First-principles data

According to MACE-MPA-0 (machine-learned potential), SnS2 (tin disulfide) (Fd-3m) has a volume of 23.8 Å³/atom. At the PBEsol level, AuI7PbSn (P1) shows a volume of 37.3 Å³/atom.